crystal & case & theory & remark & per-cell infrared absorption intensity for light polarized normal to the surface [km/mol] \\
\hline
amorphous SiO2 with 4.1 Si-CH3 per nm² & band of the symmetric Si-C stretch of CH3 bonded to Si (one mode per cell), lateral cell size 1.5 nm² & DFT-PBEsol & not checked against measurements; one small patch, and a learned potential made the glass; less sure, as it couples to atoms that were held & 2.5 \\